HSE06 on r2SCAN geometries gives a Ga atom (neighbours O at 1.84, 1.85, 1.86 and 1.93 Å; nearest metal Zn at 2.92 Å; 4.05 Å from the defect) at an O vacancy (charge +1; the missing O was bonded to 1 In and 2 Ga; nearest metals Ga at 1.5 Å, Ga at 1.7 Å, In at 2.4 Å, In at 3.4 Å and In at 3.7 Å) in amorphous InGaZnO4 (cooled at 270 K/ps) (remark: not checked against measurements; a learned potential made the glass; this method's Ga and In couplings were 30 to 70% too small in two measured radicals; the isotropic part lacks core polarization; this form is never the stable one in HSE06) an isotropic ⁶⁹Ga hyperfine coupling of 93.0 MHz, a principal ⁶⁹Ga hyperfine value (smallest in size) of 88.0 MHz, a principal ⁶⁹Ga hyperfine value (middle in size) of 88.0 MHz and a principal ⁶⁹Ga hyperfine value (largest in size) of 102 MHz.

LAK on r2SCAN geometries gives a Ga atom (neighbours O at 1.84, 1.84, 1.85 and 1.85 Å; nearest metal Ga at 3.00 Å; 4.59 Å from the defect) at an O vacancy (charge +1; the missing O was bonded to 3 Ga; nearest metals Ga at 1.7 Å, Ga at 1.8 Å, Ga at 2.1 Å, Ga at 3.1 Å and Ga at 3.1 Å) in amorphous Ga2O3 (remark: not checked against measurements; a learned potential made the glass; the isotropic part lacks core polarization; this form is never the stable one in HSE06) an isotropic ⁶⁹Ga hyperfine coupling of 122 MHz, a principal ⁶⁹Ga hyperfine value (smallest in size) of 119 MHz, a principal ⁶⁹Ga hyperfine value (middle in size) of 119 MHz and a principal ⁶⁹Ga hyperfine value (largest in size) of 128 MHz.

LAK on r2SCAN geometries predicts that the metal with the most spin at an O vacancy holding one H (charge 0; with one electron trapped on metals) in amorphous Ga-Zn oxide (Ga:Zn = 5:1) (remark: not checked against measurements; a learned potential made the glass; the isotropic part lacks core polarization; such forms are almost never the stable ones; some sites may ionize in a larger cell; some sites aren't minima in HSE06) has an isotropic ⁶⁹Ga hyperfine coupling (mean over 21 sites where that is Ga) of 2313 MHz, an isotropic ⁶⁹Ga hyperfine coupling (lowest of 21 sites where that is Ga) of 958 MHz, an isotropic ⁶⁹Ga hyperfine coupling (highest of 21 sites where that is Ga) of 5034 MHz, a scatter (1σ) of the isotropic ⁶⁹Ga hyperfine coupling (over 21 sites where that is Ga) of 1219 MHz, an isotropic ⁶⁹Ga hyperfine coupling (mean over the 13 sites where it's bonded to 3 O) of 2280 MHz and an isotropic ⁶⁹Ga hyperfine coupling (mean over the 4 sites where it's bonded to 3 O and 1 H) of 2224 MHz.